Simulation summary

When the reaction O-HfCl3* + MeNH2 → O-HfCl2(NHMe)* + HCl (co-reactant's ligand exchange; following O-H* + HfCl4 → O-HfCl3* + HCl; the grafted Hf is bonded to one O and one OH of the surface) on hydroxylated (101) surface of α-cristobalite SiO2, 4.9 OH nm⁻², all single silanols (surface supercell of 1.63 nm²) is calculated with ωB97M-V//r2SCAN+rVV10 (remark: not checked against measurements), the adsorption energy before reaction (negative if bound) is -1.38 eV, the reaction energy (from the separated reactants to the separated products) is 0.87 eV, the reaction energy (from the separated reactants to the separated products, at the best site found) is 0.76 eV, the reaction energy (from the separated reactants to the adsorbed products, before desorption) is 0.59 eV and the desorption energy of the gaseous product is 0.29 eV.

We ran ωB97M-V//r2SCAN+rVV10 with a CCSD(T) cluster correction on the reaction O-H* + GaMe3 → O-GaMe2* + CH4 (first ligand exchange) on 2×1-reconstructed Si(100) with OH and H sharing each dimer and no alternation of the OH side along the row (surface supercell of 1.18 nm²) (remark: not checked against measurements) and found that its adsorption energy before reaction (negative if bound) is -0.95 eV, its reaction energy (from the separated reactants to the separated products) is -1.69 eV and its reaction energy (from the separated reactants to the adsorbed products, before desorption) is -1.58 eV.